First-principles data

Crystal & System & Theory & Total dipole moment [D] \\
\hline
gaseous GaBr2I & name: dibromoiodogallium & ωB97M-V without VV10//ωB97X-D3(BJ) & 0.62 \\